Q: What does ωB97M-V/C-PCM//B3LYP-D4 give for Si-Si scission by F⁻(aq) (Si model cluster: SiH(SiH3)2-SiH3) (adduct-free direct pathway, 1 M etchant, 3 added explicit waters) (remark: this method missed its lab check)?
A: The ΔG‡(25 °C, largest rise from reactants or any earlier minimum) is 114.8 kJ/mol and the lg(k/s⁻¹) per bond from Eyring theory at 25 °C and c(etchant) = 1 mol/L is -7.3.

Q: What does ωB97M-V/SMD//B3LYP-D4 give for the aqueous cleavage of the Si-As bond of SiH2(OH)-AsH2 (a cluster model of arsenic-doped silicon) by OH⁻ (associative attack at 1 molar etchant, with 3 more water molecules included explicitly) (remark: this method missed its lab check)?
A: The ΔG‡(25 °C, largest rise from reactants or any earlier minimum) is 52.3 kJ/mol, the lg(k/s⁻¹) per bond from Eyring theory at 25 °C and c(etchant) = 1 mol/L is 3.6 and the log10 k_Eyring (second order, per bond, k in L mol⁻¹ s⁻¹, dilute limit, 25 °C) is 5.7.

Q: What does r2SCAN-D4/SMD//B3LYP-D4 give for the aqueous Si(OH)3-C(SiH3)3 + F⁻ reaction (Si-C cleavage, SiC or SiCO cluster model) (associative attack at 1 molar etchant, with 3 more water molecules included explicitly) (remark: this method missed its lab check)?
A: The ΔG‡(25 °C, largest rise from reactants or any earlier minimum) is 70.4 kJ/mol and the lg(k/s⁻¹) per bond from Eyring theory at 25 °C and c(etchant) = 1 mol/L is 0.5.

Task: estimate the DLPNO-CCSD(T)/CBS//B3LYP-D4 plus ωB97M-V/SMD solvation result for the aqueous cleavage of the Si-N bond of Si(OH)3-NHBH2 (a cluster model of SiBN) by F⁻ (3 further explicit waters, etchant at 1 mol/L, associative path) (remark: this method missed its lab check; ωB97M-V's Si-N barriers are far below those from measured etch rates).
Answer: ΔG‡(25 °C, largest rise from reactants or any earlier minimum) 94.7 kJ/mol and lg(k/s⁻¹) per bond from Eyring theory at 25 °C and c(etchant) = 1 mol/L -3.8

Task: estimate the r2SCAN-D4/SMD//B3LYP-D4 result for the aqueous cleavage of the Ti-N bond of Ti(NH2)3-NHTi(NH2)3 (a cluster model of a nitrogen-rich nitride of Ti) by HO2⁻ (keeping its O-O bond) (adduct-free direct pathway, 1 M etchant, 3 added explicit waters) (remark: this method missed its lab check; the metal has fewer neighbors than in many solids, so may react far more easily than its film; the metal may hold too few waters; ωB97M-V's barriers on metals are below measured ones; forms with a further bridge, which can be much lower, were left out).
Answer: ΔG‡(25 °C, largest rise from reactants or any earlier minimum) 19.9 kJ/mol and lg(k/s⁻¹) per bond from Eyring theory at 25 °C and c(etchant) = 1 mol/L 9.3

Q: What does LC-ωPBE-D3(BJ)/SMD//B3LYP-D4 give for the Si–H cleavage reaction of SiH3-H with HF2⁻ in water (associative attack at 1 molar etchant, with 3 more water molecules included explicitly) (remark: this method missed its lab check)?
A: The ΔG‡(25 °C, largest rise from reactants or any earlier minimum) is 72.5 kJ/mol and the lg(k/s⁻¹) per bond from Eyring theory at 25 °C and c(etchant) = 1 mol/L is 0.1.

Q: What does ωB97M-V/SMD//B3LYP-D4 give for the Si–O bond-breaking step in the wet etching of SiO2 (modeled by the Si(OSiH3)2F-OSiH3 cluster) by aqueous HF with acetic acid (microsolvated by 3 additional H2O, c(preassociated etchant) = 1 mol/L, associative path) (remark: this method missed its lab check)?
A: The ΔG‡(25 °C, largest rise from reactants or any earlier minimum) is 44.0 kJ/mol and the decadic logarithm of the Eyring–Polanyi rate per bond in s⁻¹ at 25 °C with the pre-formed etchant complex at 1 mol dm⁻³ is 5.1.

Q: What does PBE0-D3(BJ)/SMD//B3LYP-D4 give for the aqueous Si(NHSiH3)(OSiH3)(OH)-OSiH3 + HF + H3O⁺ reaction (Si–O cleavage, silicon oxynitride cluster model) (microsolvated by 3 additional H2O, c(preassociated etchant) = 1 mol/L, associative path) (remark: this method missed its lab check)?
A: The ΔG‡(25 °C, largest rise from reactants or any earlier minimum) is 43.5 kJ/mol and the decadic logarithm of the Eyring–Polanyi rate per bond in s⁻¹ at 25 °C with the pre-formed etchant complex at 1 mol dm⁻³ is 5.2.

Task: estimate the DLPNO-CCSD(T)/CBS//B3LYP-D4 plus ωB97M-V/SMD solvation result for the aqueous reaction in which a water molecule, assisted by HF, cleaves the Si-Cl bond of Si(OH)3-Cl (adduct-free direct pathway, 1 M etchant, 3 added explicit waters) (remark: this method missed its lab check).
Answer: ΔG‡(25 °C, largest rise from reactants or any earlier minimum) 58.1 kJ/mol and lg(k/s⁻¹) per bond from Eyring theory at 25 °C and c(etchant) = 1 mol/L 2.6

Task: estimate the PBE0-D3(BJ)/SMD//B3LYP-D4 result for the aqueous reaction Si(NHSiH3)(NH2)2-NH2 + HF + H3O⁺ (Si–N cleavage, silicon nitride cluster model) (reactants plus 3 explicit H2O, preformed etchant complex conc. 1 M, associative mechanism, alt. to lowest path found) (remark: this method missed its lab check; ωB97M-V's Si-N barriers are far below those from measured etch rates).
Answer: ΔG‡(25 °C, largest rise from reactants or any earlier minimum) 35.6 kJ/mol

Task: estimate the ωB97M-V/SMD//B3LYP-D4 result for Si-O bond breaking by H3PO4(aq) in SiO2 modeled as a Si(OH)3-OSiH3 cluster (3 extra explicit H2O, [etchant] = 1 M, associative alternative to the lowest pathway found) (remark: this method missed its lab check).
Answer: ΔG‡(25 °C, largest rise from reactants or any earlier minimum) 87.6 kJ/mol

Task: estimate the LC-ωPBE-D3(BJ)/SMD//B3LYP-D4 result for the aqueous cleavage of the Hf-O bond of Hf(OH)3-OZr(OH)3 (a cluster model of doped or mixed HfO2) by HF2⁻ (3 additional explicit waters, etchant concentration 1 mol L⁻¹, via initial coordination of the entering ligand to the metal, not the lowest route located) (remark: this method missed its lab check; the metal has fewer neighbors than in many solids, so may react far more easily than its film; the metal may hold too few waters; ωB97M-V's barriers on metals are below measured ones; forms with a further bridge, which can be much lower, were left out).
Answer: ΔG‡(25 °C, largest rise from reactants or any earlier minimum) 62.9 kJ/mol

Q: What does DLPNO-CCSD(T)/CBS//B3LYP-D4 plus ωB97M-V/SMD solvation give for Si–Si bond cleavage by water in the presence of aqueous F⁻ in the Si model cluster Si(SiH3)F2-SiH3 (3 extra explicit H2O, [etchant] = 1 M, associative alternative to the lowest pathway found) (remark: this method missed its lab check)?
A: The ΔG‡(25 °C, largest rise from reactants or any earlier minimum) is 72.9 kJ/mol.

Task: estimate the PBE0-D3(BJ)/SMD//B3LYP-D4 result for the aqueous reaction in which the HO2⁻ anion oxidizes the germanium–silicon bond of the SiGe model cluster GeH(SiH3)(OH)-SiH3 (1 M etchant, +3 explicit H2O, multi-step oxidation) (remark: this method missed its lab check; ωB97M-V's barriers for Ge and SiGe are far above those from measured etch rates).
Answer: ΔG‡(25 °C, largest rise from reactants or any earlier minimum) 28.6 kJ/mol and lg(k/s⁻¹) per bond from Eyring theory at 25 °C and c(etchant) = 1 mol/L 7.8

Task: estimate the LC-ωPBE-D3(BJ)/SMD//B3LYP-D4 result for the aqueous cleavage of the Si-N bond of Si(NH2)3-NHSi(OH)3 (a cluster model of silicon nitride) by H3PO4 (3 further explicit waters, etchant at 1 mol/L, an alternative to the lowest path found, associative path) (remark: this method missed its lab check; ωB97M-V's Si-N barriers are far below those from measured etch rates).
Answer: ΔG‡(25 °C, largest rise from reactants or any earlier minimum) 50.0 kJ/mol

Task: estimate the LC-ωPBE-D3(BJ)/SMD//B3LYP-D4 result for Si–O bond cleavage in Si(OH)3-OGe(OH)3 (a cluster model of SiGe oxide) by aqueous OH⁻ (associative attack at 1 molar etchant, with 3 more water molecules included explicitly) (remark: this method missed its lab check).
Answer: ΔG‡(25 °C, largest rise from reactants or any earlier minimum) 47.2 kJ/mol and lg(k/s⁻¹) per bond from Eyring theory at 25 °C and c(etchant) = 1 mol/L 4.5

Q: What does r2SCAN-D4/SMD//B3LYP-D4 give for the aqueous reaction Si(OH)3-N(SiH3)2 + H3PO4 + H3O⁺ (Si–N cleavage, silicon nitride cluster model) (microsolvated by 3 additional H2O, c(preassociated etchant) = 1 mol/L, associative path) (remark: this method missed its lab check; ωB97M-V's Si-N barriers are far below those from measured etch rates)?
A: The ΔG‡(25 °C, largest rise from reactants or any earlier minimum) is 52.1 kJ/mol and the decadic logarithm of the Eyring–Polanyi rate per bond in s⁻¹ at 25 °C with the pre-formed etchant complex at 1 mol dm⁻³ is 3.7.

Task: estimate the ωB97M-V/C-PCM//B3LYP-D4 result for the aqueous GeCl3-OGeH3 + HF2⁻ reaction (Ge–O cleavage, GeO2 cluster model) (3 extra explicit H2O, [etchant] = 1 M, associative alternative to the lowest pathway found) (remark: this method missed its lab check; rough, as a constrained structure stands in for a saddle).
Answer: ΔG‡(25 °C, largest rise from reactants or any earlier minimum) 50.0 kJ/mol

Task: estimate the r2SCAN-D4/SMD//B3LYP-D4 result for the aqueous cleavage of the Si-O bond of Si(OSiH3)(OH)2-OSiH3 (a cluster model of SiO2) by water (helped by H3PO4) (3 further explicit waters, etchant at 1 mol/L, an alternative to the lowest path found, associative path) (remark: this method missed its lab check).
Answer: ΔG‡(25 °C, largest rise from reactants or any earlier minimum) 75.0 kJ/mol

Q: What does PBE0-D3(BJ)/SMD//B3LYP-D4 give for the aqueous reaction Si(NHSiH3)2(NH2)-NH2 + HF + H3O⁺ (Si–N cleavage, silicon nitride cluster model) (microsolvated by 3 additional H2O, c(preassociated etchant) = 1 mol/L, associative path) (remark: this method missed its lab check; rough, as its top isn't a saddle; ωB97M-V's Si-N barriers are far below those from measured etch rates)?
A: The ΔG‡(25 °C, largest rise from reactants or any earlier minimum) is 43.3 kJ/mol and the decadic logarithm of the Eyring–Polanyi rate per bond in s⁻¹ at 25 °C with the pre-formed etchant complex at 1 mol dm⁻³ is 5.2.

Task: estimate the PBE0-D3(BJ)/SMD//B3LYP-D4 result for the aqueous oxidation of the Si-Si bond of Si(OSiH3)2(SiH3)-SiH3 (a cluster model of silicon under its native oxide) by H2O2 (1 M etchant, +3 explicit H2O, multi-step oxidation) (remark: this method missed its lab check).
Answer: ΔG‡(25 °C, largest rise from reactants or any earlier minimum) 87.9 kJ/mol and lg(k/s⁻¹) per bond from Eyring theory at 25 °C and c(etchant) = 1 mol/L -2.6

Q: What does LC-ωPBE-D3(BJ)/SMD//B3LYP-D4 give for the aqueous cleavage of the Al-O bond of Al(OH)2(H2O)-OAl(OH)2(H2O) (a cluster model of Al2O3) by oxalic acid (3 extra explicit H2O, [etchant] = 1 M, incoming ligand coordinates to the metal first) (remark: this method missed its lab check; the metal has fewer neighbors than in many solids, so may react far more easily than its film; the metal may hold too few waters; ωB97M-V's barriers on metals are below measured ones; forms with a further bridge, which can be much lower, were left out)?
A: The ΔG‡(25 °C, largest rise from reactants or any earlier minimum) is 80.2 kJ/mol and the lg(k/s⁻¹) per bond from Eyring theory at 25 °C and c(etchant) = 1 mol/L is -1.3.

Q: What does PBE0-D3(BJ)/SMD//B3LYP-D4 give for the aqueous cleavage of the Si-N bond of Si(NH2)2(OH)-N(SiH3)2 (a cluster model of silicon nitride) by water (helped by H3PO4) (3 further explicit waters, etchant at 1 mol/L, associative path) (remark: this method missed its lab check; probably overstates the barrier, as another protonated group would leave first; ωB97M-V's Si-N barriers are far below those from measured etch rates)?
A: The ΔG‡(25 °C, largest rise from reactants or any earlier minimum) is 64.1 kJ/mol and the lg(k/s⁻¹) per bond from Eyring theory at 25 °C and c(etchant) = 1 mol/L is 1.6.

Q: What does PBE0-D3(BJ)/SMD//B3LYP-D4 give for H3PO4-assisted hydrolysis of the Si–O bond in Si(OSiH3)(CH3)2-OSiH3 (a low-k organosilicate cluster model) in aqueous solution (3 extra explicit H2O, [etchant] = 1 M, associative alternative to the lowest pathway found) (remark: this method missed its lab check)?
A: The ΔG‡(25 °C, largest rise from reactants or any earlier minimum) is 112.2 kJ/mol.